DFT results

## trigonal In3 La1 N6 Sc2 (P3m1, #156)
PBEsol results
elastic constant C33: 331.3 GPa
elastic constant C44: 77.16 GPa
Poisson's ratio (Hill average): 0.282
longitudinal speed of sound in a polycrystal: 6.434 km/s
transverse speed of sound in a polycrystal: 3.545 km/s
elastic Debye temperature: 501.9 K

## tetragonal Al1 Cu1 I4 (I$\bar{4}$, #82)
N12 results
elastic constant C33: 12.65 GPa
elastic constant C44: 6.11 GPa
Poisson's ratio (Hill average): 0.080
longitudinal speed of sound in a polycrystal: 1.513 km/s
transverse speed of sound in a polycrystal: 1.022 km/s
elastic Debye temperature: 96.50 K

## rhombohedral Cr1 F3 O3 Rb3 (R3, #146)
HISS results
elastic constant C33: 43.48 GPa
elastic constant C44: 13.68 GPa
Poisson's ratio (Hill average): 0.331
longitudinal speed of sound in a polycrystal: 3.509 km/s
transverse speed of sound in a polycrystal: 1.765 km/s
elastic Debye temperature: 225.0 K

## CaAg2GaGe (I4mm)
PBEsol results
elastic constant C33: 112.0 GPa
elastic constant C44: 26.78 GPa
Poisson's ratio (Hill average): 0.356
longitudinal speed of sound in a polycrystal: 3.978 km/s
transverse speed of sound in a polycrystal: 1.881 km/s
elastic Debye temperature: 232.6 K

## PbGe5 (P3m1)
PBEsol results
elastic constant C33: 100.3 GPa
elastic constant C44: 27.25 GPa
Poisson's ratio (Hill average): 0.277
longitudinal speed of sound in a polycrystal: 3.902 km/s
transverse speed of sound in a polycrystal: 2.166 km/s
elastic Debye temperature: 243.5 K

## Zr4InAl (P-6m2)
HSE12 results
elastic constant C33: 201.5 GPa
elastic constant C44: 63.63 GPa
Poisson's ratio (Hill average): 0.275
longitudinal speed of sound in a polycrystal: 5.326 km/s
transverse speed of sound in a polycrystal: 2.969 km/s
elastic Debye temperature: 354.5 K

## tetragonal Al1 Ti3 W2 (P4/mmm, #123)
PBEsol results
elastic constant C33: 229.9 GPa
elastic constant C44: 63.07 GPa
Drude plasma energy (mean over directions): 5.148 eV
Drude plasma energy (in the basal plane): 6.034 eV
Drude plasma energy (along c): 2.586 eV
resistivity times mean free path, ρλ (mean over directions): 7.963 10⁻¹⁶ Ω m²

## Ti2VC2Si (P3m1)
PBEsol results
elastic constant C33: 384.6 GPa
elastic constant C44: 182.6 GPa
Poisson's ratio (Hill average): 0.210
longitudinal speed of sound in a polycrystal: 9.183 km/s
transverse speed of sound in a polycrystal: 5.566 km/s
elastic Debye temperature: 818.1 K

## tetragonal Pt1 Ru2 Y3 (P4/mmm, #123)
PBEsol results
elastic constant C33: 208.2 GPa
elastic constant C44: 43.30 GPa
Drude plasma energy (mean over directions): 4.578 eV
Drude plasma energy (along c): 5.289 eV
resistivity times mean free path, ρλ (mean over directions): 16.28 10⁻¹⁶ Ω m²
resistivity times mean free path, ρλ (in the basal plane): 18.52 10⁻¹⁶ Ω m²

## Mg2Pd3Si (R-3m)
PBEsol results
elastic constant C33: 258.0 GPa
elastic constant C44: 47.87 GPa
Poisson's ratio (Hill average): 0.302
longitudinal speed of sound in a polycrystal: 5.575 km/s
transverse speed of sound in a polycrystal: 2.971 km/s
elastic Debye temperature: 394.2 K

## Ti3Mo3IrAl (R3)
PBEsol results
elastic constant C33: 318.3 GPa
elastic constant C44: 118.9 GPa
Poisson's ratio (Hill average): 0.292
longitudinal speed of sound in a polycrystal: 6.203 km/s
transverse speed of sound in a polycrystal: 3.360 km/s
elastic Debye temperature: 451.4 K

## hexagonal Ag1 Au1 Na2 Te2 (P$\bar{6}$m2, #187)
N12 results
elastic constant C33: 25.11 GPa
elastic constant C44: 6.48 GPa
Poisson's ratio (Hill average): 0.338
longitudinal speed of sound in a polycrystal: 2.728 km/s
transverse speed of sound in a polycrystal: 1.350 km/s
elastic Debye temperature: 151.6 K